Computed values

r²SCAN predicts that ZrGe2 (zirconium digermanide) (Cmcm) has a mean atoms-in-molecules (AIM) basin volume for Zr of 14.5 Å3 and a mean atoms-in-molecules (AIM) basin volume for Ge of 20.1 Å3.
r²SCAN+U predicts that VTaMg2O6 (P21/m) has a mean atoms-in-molecules (AIM) basin volume for Mg of 5.0 Å3, a mean atoms-in-molecules (AIM) basin volume for Ta of 8.8 Å3, a mean atoms-in-molecules (AIM) basin volume for V of 7.8 Å3 and a mean atoms-in-molecules (AIM) basin volume for O of 12.8 Å3.
r²SCAN gives BaF2 (P-62m) a mean atoms-in-molecules (AIM) basin volume for Ba of 23.0 Å3 and a mean atoms-in-molecules (AIM) basin volume for F of 15.1 Å3.
r²SCAN+U gives Rb4V3F10 (I4/mmm) a mean atoms-in-molecules (AIM) basin volume for Rb of 23.7 Å3, a mean atoms-in-molecules (AIM) basin volume for V of 10.1 Å3 and a mean atoms-in-molecules (AIM) basin volume for F of 14.2 Å3.
r²SCAN+rVV10 predicts that C8H6BCl2N (P-1) has a mean atoms-in-molecules (AIM) basin volume for C of 11.0 Å3, a mean atoms-in-molecules (AIM) basin volume for H of 6.5 Å3, a mean atoms-in-molecules (AIM) basin volume for B of 2.9 Å3, a mean atoms-in-molecules (AIM) basin volume for N of 11.9 Å3 and a mean atoms-in-molecules (AIM) basin volume for Cl of 30.7 Å3.
r²SCAN gives Ru2LiKO8 (C2/m) a mean atoms-in-molecules (AIM) basin volume for K of 19.9 Å3, a mean atoms-in-molecules (AIM) basin volume for Li of 3.0 Å3, a mean atoms-in-molecules (AIM) basin volume for Ru of 11.9 Å3 and a mean atoms-in-molecules (AIM) basin volume for O of 17.1 Å3.
r²SCAN+rVV10 gives C22H26N4O4 (P-1) a mean atoms-in-molecules (AIM) basin volume for C of 9.2 Å3, a mean atoms-in-molecules (AIM) basin volume for H of 5.9 Å3, a mean atoms-in-molecules (AIM) basin volume for O of 17.1 Å3 and a mean atoms-in-molecules (AIM) basin volume for N of 12.7 Å3.
r²SCAN+rVV10 gives TaCl5 (C2/m) a mean atoms-in-molecules (AIM) basin volume for Ta of 11.0 Å3 and a mean atoms-in-molecules (AIM) basin volume for Cl of 29.1 Å3.